orthorhombic GaAlB<sub>2</sub>P<sub>4</sub> [Amm2], under biaxial strain of -1% in the (001) plane by DFT (PBEsol) (remark: without LO-TO splitting) => maximum zone-center phonon frequency (no LO-TO splitting) 680 cm^-1
Hf3S2SeTe3 [R3] by rVV10 (remark: without LO-TO splitting) => maximum zone-center phonon frequency (no LO-TO splitting) 265 cm^-1